Y$_5$MgAu$_4$ (space group P4/mmm); r2SCAN; width of the photon-energy range with hyperbolic dispersion: 0.00 eV; interband ε$_2$ averaged over 800–2500 nm: 30
Y$_2$MgNi$_2$ (space group Immm); r2SCAN; width of the photon-energy range with hyperbolic dispersion: 0.00 eV; interband ε$_2$ averaged over 800–2500 nm: 33
Zr8C3Sb2N3 (space group P-3m1); r2SCAN; width of the photon-energy range with hyperbolic dispersion: 0.00 eV; interband ε$_2$ averaged over 800–2500 nm: 43
Ni$_5$Ga$_3$Si$_2$ (space group Cmcm); r2SCAN; width of the photon-energy range with hyperbolic dispersion: 0.00 eV; interband ε$_2$ averaged over 800–2500 nm: 29
SrCu$_2$Ag (space group R3m); r2SCAN; width of the photon-energy range with hyperbolic dispersion: 0.00 eV; interband ε$_2$ averaged over 800–2500 nm: 38
Sr$_3$Pd$_4$Sn$_2$As$_2$ (space group P-3m1); r2SCAN; width of the photon-energy range with hyperbolic dispersion: 0.20 eV; interband ε$_2$ averaged over 800–2500 nm: 27
Y$_2$Pd$_4$Ga$_3$Ge (space group P-4m2); r2SCAN; width of the photon-energy range with hyperbolic dispersion: 0.00 eV; interband ε$_2$ averaged over 800–2500 nm: 45
MgPd$_4$Zn$_2$Ge (space group P4/mmm); r2SCAN; width of the photon-energy range with hyperbolic dispersion: 0.00 eV; interband ε$_2$ averaged over 800–2500 nm: 24